Rh2SiGe (Pmc21), 3 + 3 superlattice | r²SCAN | average nearest-neighbor distance around Si (CN = 8) 2.508 angstrom